Simulation summary

We ran r²SCAN+rVV10 on CuHg2Te3(130) (space group Imm2) and found that its surface energy is 0.36 J/m².
When NdGaO3(001) (space group Pnma) is calculated with r²SCAN, the surface energy is 1.51 J/m².
When YHf3N4(10-10) (space group P63/mmc) is calculated with r²SCAN, the surface energy is 2.04 J/m².
We ran r²SCAN on LaNi4B(11-22) (space group P6/mmm) (ISPIN = 1) and found that its surface energy is 1.71 J/m².
When Ag16InB15Se32(110) (space group I-4) is calculated with r²SCAN, the surface energy is 0.18 J/m².
When the (120) surface of MgGa2GeN4 (space group Pmn21) is calculated with r²SCAN, the surface energy is 1.87 J/m².
When ScAuSi(10-13) (space group P-6m2) is calculated with r²SCAN+rVV10, the surface energy is 1.70 J/m².
We ran r²SCAN+rVV10 on Ta6W(21-31) (space group R-3) and found that its surface energy is 2.99 J/m².
We ran r²SCAN on W15CoB16(010) (space group C2) (ISPIN = 1) and found that its surface energy is 2.71 J/m².
When the (01-1) surface of Li15TlTa16O48 (space group P-1) is calculated with r²SCAN (remark: perhaps lowered by a distortion), the surface energy is 0.73 J/m².
We ran r²SCAN+rVV10 on W(N3)6(10-10) (space group P-3) and found that its surface energy is 0.11 J/m².
We ran r²SCAN on the (001) surface of MoTe2 (space group Pmn21) and found that its surface energy is 0.04 J/m².